Computed values

As1 Cs1 F4 O1 in No. 14
functional: r²SCAN
bulk modulus: 19 GPa

H5 La2 Rh2 in No. 74
functional: r²SCAN
reflectance (450 nm): 31 %
reflectance (550 nm): 29 %
reflectance (633 nm): 36 %
reflectance (650 nm): 38 %

Pd9GaSb2 in P4/mmm
functional: r²SCAN
permittivity at 633 nm (ε1): -4.6
permittivity at 633 nm (ε2): 35

Cl1 Ir1 Te2 in No. 160
functional: r2SCAN+rVV10
nearest neighbours (Te–Cl): 2.40 Å
nearest neighbours (Ir–Te): 2.57 Å